First-principles data

Task: estimate the r2SCAN meta-GGA result for the (010) surface plane of RhPtGe2 [#31] (11.1 Å film).
Answer: density of states within about 0.2 eV of the Fermi energy 0.525 states/eV per atom

Q: What does rev-vdW-DF2 give for Mg2Rh3In [#123]?
A: The density of states within about 0.2 eV of the Fermi energy is 0.497 states/eV per atom.